Computed values

## FrKAuSb (space group P21/m)
r²SCAN+rVV10 shifted to the HSE06 gap results
computed absorption onset relative to the band gap: 0.89 eV
direct absorption onset at α = 10 μm⁻¹: 2.27 eV
direct absorption coefficient at 589 nm: 2.9 per μm
ideal solar cell efficiency η (thickness L = 0.5 μm, direct absorption): 17.0 %

## Pb2CdUS6 (space group R3)
r²SCAN+rVV10 shifted to the HSE06 gap results
static refractive index n(0): 2.91
clamped-ion dielectric permittivity ε(∞): 8.46
589 nm refractive index: 3.52
static electronic birefringence: 0.122
optical anisotropy Δn (589 nm): 0.199
direct absorption onset at α = 1 μm⁻¹: 2.01 eV

## Na<sub>3</sub>P<sub>3</sub>O<sub>6</sub>N<sub>3</sub>H<sub>3</sub>·H<sub>2</sub>O (space group C2, #5)
r²SCAN + SOC results
SOC-induced valence-band spin splitting: 0.00 meV
CB spin splitting: 0.00 meV

## In2Se3 (space group Cc)
r²SCAN+rVV10 shifted to the HSE06 gap results
principal refractive index at 589 nm (axis inclined 6° to c): 2.89
refractive index at 589 nm for light polarized along b: 2.94
principal refractive index at 589 nm (axis close to the bc-plane normal): 3.04

## Rb<sub>2</sub>Mn<sub>2</sub>C<sub>12</sub>O<sub>12</sub>·2H<sub>2</sub>O (space group P2<sub>1</sub>/c, #14)
r²SCAN+rVV10 results
shear modulus: 19.6 GPa
Young modulus: 51.0 GPa
Poisson's ratio: 0.30
volumetric mass density: 2.88 g/cm3
modulus of hydrostatic compression: 41.0 GPa
Ranganathan–Ostoja-Starzewski anisotropy index: 0.69

## Ga<sub>2</sub>CdSiO<sub>6</sub> (space group C2/c, #15)
r²SCAN shifted to the HSE06 gap results
refractive index at 589 nm in a direction 11° from the a axis: 1.77
refractive index at 589 nm for light polarized along b: 1.79
principal refractive index at 589 nm (axis inclined 14° to c): 1.80

## Fr2HoAgF6 (space group Fm-3m)
HSE06 results
remark: 4f levels left out
computed bandgap: 5.1 eV

## francium neptunium oxide (Fr<sub>2</sub>NpO<sub>4</sub>) (space group I4/mmm, #139)
r²SCAN+U results
computed direct gap E<sub>g</sub>^dir: 2.07 eV
computed E<sub>gap</sub> with SO coupling: 1.32 eV

## intermetallic RhPd<sub>2</sub>In<sub>6</sub> (space group P-3m1, #164)
r2SCAN results
interband contribution to ε<sub>2</sub> at 3 eV: 11
interband contribution to ε<sub>2</sub> at 5 eV: 4.4

## MnPd6Pt (space group Fm-3m)
r2SCAN results
formation energy per atom: -0.2 eV/atom

## intermetallic RhZn<sub>5</sub> (space group Cmmm, #65)
r2SCAN results
n(Rh 4d) per atom summed over filled states: 8.9
occupied Rh 4d band centre relative to E<sub>F</sub>: -2.50 eV
n(Zn 3d) per atom summed over filled states: 10
occupied Zn 3d band centre relative to E<sub>F</sub>: -7.80 eV

## Nb2W3Mo (space group Imma)
r2SCAN results
interband contribution to ε<sub>2</sub> at 3 eV: 21
interband contribution to ε<sub>2</sub> at 5 eV: 26

## cerium iridium germanide (CeIrGe) (space group Pnma, #62)
r2SCAN results
C44: 53.5 GPa
C55: 33.6 GPa
C66: 40.4 GPa

## intermetallic Ba<sub>2</sub>Ir<sub>2</sub>Ga<sub>5</sub> (space group P4/mmm, #123)
r2SCAN results
Ba 5d projected DOS at the Fermi level (states/eV per Ba atom): 1.02
Ir 5d projected DOS at the Fermi level (states/eV per Ir atom): 0.50
Ga 4s projected DOS at the Fermi level (states/eV per Ga atom): 0.019
Ga 4p projected DOS at the Fermi level (states/eV per Ga atom): 0.33

## titanium vanadium phosphide (Ti<sub>3</sub>V<sub>2</sub>P<sub>3</sub>) (space group P6<sub>3</sub>/mcm, #193)
r2SCAN results
volume-normalized absorption cross section of a small nanosphere in water (400–700 nm): 16 μm²/μm³
volume-normalized absorption cross section of a small nanosphere in water (700–1350 nm): 4.8 μm²/μm³

## silver iodide (AgI) (space group P6<sub>3</sub>mc, #186)
r²SCAN+rVV10 shifted to the HSE06 gap results
static refractive index n(0): 2.25
clamped-ion dielectric permittivity ε(∞): 5.06
589 nm refractive index: 2.38
static electronic birefringence: 0.141
optical anisotropy Δn (589 nm): 0.187
direct absorption onset at α = 1 μm⁻¹: 2.58 eV
experiment: AgI (iodyrite, P63mc): size of the birefringence 0.01 (single crystal, at 589 nm); AgI (phase not stated): refractive index 2.22, electronic permittivity 4.9 (optical dielectric constant)

## scandium iron cobalt boride (Sc<sub>2</sub>Fe<sub>5</sub>CoB<sub>2</sub>) (space group P4/mbm, #127)
r2SCAN results
(ρλ)_max (worst transport axis): 17.2 ×10⁻¹⁶ Ω m²
transport spin polarization: 49 %

## La2Rh2Ga (space group C2/c)
r2SCAN results
C46: 6.9 GPa

## intermetallic Hf<sub>6</sub>PtSn<sub>2</sub> (space group P-62m, #189)
r2SCAN results
volume-normalized absorption cross section of a small nanosphere in water (400–700 nm): 15 μm²/μm³
volume-normalized absorption cross section of a small nanosphere in water (700–1350 nm): 4.9 μm²/μm³

## barium palladium gallium silicide (Ba<sub>2</sub>Pd<sub>6</sub>GaSi) (space group C2/m, #12)
r2SCAN results
optical dielectric constant (real part, 633 nm): 3.4
imaginary part of the dielectric function at 633 nm: 17

## intermetallic ZrAl<sub>7</sub> (space group Fm-3m, #225)
r2SCAN results
mean atomic volume: 17 Å^3/atom

## intermetallic Hf<sub>3</sub>In (space group Pm-3m, #221)
r2SCAN results
bulk elastic modulus: 110 GPa

## strontium calcium copper fluoride (SrCaCu<sub>2</sub>F<sub>8</sub>) (space group I-4, #82)
r2SCAN results
bulk elastic modulus: 75 GPa

## C4H8N6O2 (space group P21/c)
HSE06 results
computed direct gap E<sub>g</sub>^dir: 5.63 eV
computed E<sub>gap</sub> with SO coupling: 5.63 eV

## intermetallic VFeZn (space group P3m1, #156)
r2SCAN results
volume-normalized absorption cross section of a small nanosphere in water (400–700 nm): 12 μm²/μm³
volume-normalized absorption cross section of a small nanosphere in water (700–1350 nm): 4.5 μm²/μm³

## C<sub>14</sub>H<sub>18</sub>Cl<sub>2</sub>N<sub>6</sub>O<sub>6</sub>Pd (space group P-1, #2)
r²SCAN+rVV10 results
average Bader volume per Pd atom: 18.6 Å³
average Bader volume per C atom: 8.8 Å³
average Bader volume per O atom: 14.7 Å³
average Bader volume per N atom: 11.4 Å³
average Bader volume per H atom: 6.1 Å³
average Bader volume per Cl atom: 31.4 Å³

## Cr<sub>2</sub>BiSbO<sub>8</sub> (space group Cmmm, #65)
r²SCAN+U results
E above hull: 77 meV/atom
volumetric mass density: 6.91 g/cm3
E<sub>form</sub> (SOC): -1.727 eV/atom

## intermetallic Y<sub>2</sub>ScAl (space group P4/mmm, #123)
r2SCAN results
optical dielectric constant (real part, 633 nm): -6.9
imaginary part of the dielectric function at 633 nm: 15

## Pt8Cu2Al (space group C2/m)
r2SCAN results
interband contribution to ε<sub>2</sub> at 0.5 eV: 117
interband contribution to ε<sub>2</sub> at 0.75 eV: 83
interband contribution to ε<sub>2</sub> at 1 eV: 64
interband contribution to ε<sub>2</sub> at 1.25 eV: 53
interband contribution to ε<sub>2</sub> at 1.5 eV: 48
interband contribution to ε<sub>2</sub> at 2 eV: 29

## intermetallic LaIrGa (space group P-62m, #189), Ir-193 Moessbauer spectrometry
r2SCAN results
average Mössbauer isomer shift (IS) referenced to iridium metal: 1.46 mm/s

## CaSrBaSeO<sub>6</sub> (space group F-43m, #216)
r2SCAN results
E above hull: 10 meV/atom
atomisation energy per atom: 4.92 eV/atom
volumetric mass density: 5.48 g/cm3

## intermetallic RhAuIn<sub>2</sub> (space group P4/mmm, #123)
r2SCAN results
C11: 150 GPa
C12: 118 GPa
C13: 119 GPa
C33: 134 GPa
C44: 21.4 GPa
C66: 39.2 GPa